Computed values

- BaSiAs2O8 (C2/m): DFT (r2SCAN) effective electron mass in the b direction 0.42 m_0, conduction-band effective mass 9° off the bc-plane normal 0.52 m_0, electron mass 9° off the c-axis 0.56 m_0